Crystal	Symmetry	Method	Result
ZrCuYS4	Imma, #74	r2SCAN meta-GGA	nearest neighbours (Cu–S) 2.31 Å; nearest neighbours (Zr–S) 2.56 Å; nearest neighbours (Y–S) 2.70 Å
Au3K3Rb4O2	Immm, #71	r2SCAN meta-GGA	nearest neighbours (K–O) 2.61 Å; nearest neighbours (Rb–O) 2.68 Å; nearest neighbours (Rb–Au) 3.54 Å
BiBa3O6	P21/c, #14	r2SCAN meta-GGA	nearest neighbours (Bi–O) 2.10 Å; nearest neighbours (Ba–O) 2.57 Å
Li2O2	C2/m, #12	r2SCAN meta-GGA	nearest neighbours (O–O) 1.51 Å; nearest neighbours (Li–O) 1.95 Å